crystal, symmetry, functional, result
C7H6ClNO2, P-1, r2SCAN+rVV10, C–H nearest-neighbor distance 1.08 Å; C–O nearest-neighbor distance 1.22 Å; C–N nearest-neighbor distance 1.32 Å; distance between nearest carbon atoms 1.38 Å; C–Cl nearest-neighbor distance 1.74 Å
ZnCoCl4, C2221, r2SCAN+U+rVV10, Zn–Cl nearest-neighbor distance 2.26 Å; Co–Cl nearest-neighbor distance 2.28 Å
CaNiO3, R-3c, r2SCAN+U, Ni–O nearest-neighbor distance 1.90 Å; Ca–O nearest-neighbor distance 2.30 Å
BiHgBr5, C2/c, r2SCAN+rVV10, Hg–Br nearest-neighbor distance 2.56 Å; Bi–Br nearest-neighbor distance 2.83 Å
Rb2AuInBr6, P1, r2SCAN+rVV10, Au–Br nearest-neighbor distance 2.40 Å; In–Br nearest-neighbor distance 2.59 Å; Rb–Br nearest-neighbor distance 3.38 Å
TlSrIn2Br5, Cmc21, r2SCAN+rVV10, Sr–Br nearest-neighbor distance 3.02 Å; In–Br nearest-neighbor distance 3.10 Å; Tl–Br nearest-neighbor distance 3.15 Å
La2MnSi2, C2/m, r2SCAN, distance between nearest silicon atoms 2.45 Å; Mn–Si nearest-neighbor distance 2.54 Å; La–Si nearest-neighbor distance 3.07 Å
RhPdZnSn, F-43m, r2SCAN, Pd–Zn nearest-neighbor distance 2.72 Å; Rh–Sn nearest-neighbor distance 2.72 Å; Rh–Zn nearest-neighbor distance 2.72 Å
CsCuPS3, P21/c, r2SCAN+rVV10, P–S nearest-neighbor distance 2.03 Å; Cu–S nearest-neighbor distance 2.24 Å; Cs–Cu nearest-neighbor distance 3.49 Å; Cs–S nearest-neighbor distance 3.53 Å
LaZnGe, P-6m2, r2SCAN, Zn–Ge nearest-neighbor distance 2.46 Å; La–Zn nearest-neighbor distance 3.31 Å
Hf2Ti4Au3C3, C2/c, r2SCAN, Ti–C nearest-neighbor distance 2.11 Å; Hf–C nearest-neighbor distance 2.30 Å; Ti–Au nearest-neighbor distance 2.82 Å
La3GaN, Pm-3m, r2SCAN+rVV10, La–N nearest-neighbor distance 2.52 Å; La–Ga nearest-neighbor distance 3.57 Å